At the r2SCAN+rVV10 level, Fm-3m TiN(100) on P-3m1 MgBr2(0001) (remark: this method failed a lab check: work of separation) shows a work of separation per unit area of 0.308 J/m2. At the r2SCAN+rVV10 level, Pnma LaRhO3(100) on F-43m ZnS(110) shows a work of separation per unit area of 1.60 J/m2, a shortest interfacial contact distance of 2.04 angstrom and an interface dipole of -0.368 eV. At the r2SCAN+rVV10 level, F-43m ZnS(110) on C2/m As2Te3(100) shows a work of separation per unit area of 0.233 J/m2, a shortest interfacial contact distance of 2.79 angstrom and an interface dipole of 0.633 eV. At the r2SCAN+rVV10 level, the HfO$_2$ (110) (Pca2$_1$)/CdS (110) (F$\bar{4}$3m) interface shows a work of separation per unit area of 0.952 J/m2, a shortest interfacial contact distance of 2.17 angstrom and an interface dipole of -0.927 eV. According to r2SCAN+rVV10 with HSE06 band edges, SnO$_2$ (100) (P4$_2$/mnm) on Si (111) (Fd$\bar{3}$m), fit 3 has a valence band offset (SnO$_2$ relative to Si) of -2.75 eV and a conduction band offset (SnO$_2$ relative to Si) of -1.01 eV. At the r2SCAN+rVV10 level, the ThRh$_3$ (100) (Pm$\bar{3}$m)/BaO (100) (Fm$\bar{3}$m) interface shows a shortest interfacial contact distance of 2.43 angstrom and an interface dipole of 2.53 eV. At the r2SCAN level, Zr9O10 (C2) shows a volume per atom of 12.5 Å^3/atom. According to r2SCAN+rVV10 with HSE06 band edges, BeF$_2$ (10$\bar{1}$0) (P3$_1$21) on GaN (10$\bar{1}$0) (P6$_3$mc) has a valence band offset (BeF$_2$ relative to GaN) of -4.50 eV and a conduction band offset (BeF$_2$ relative to GaN) of 3.37 eV.